Crystal & Space group & Theory & States at the Fermi level [per eV per atom] \\
\hline
Sr2MgAg4In3 & P-4m2 & DFT-r2SCAN & 0.53 \\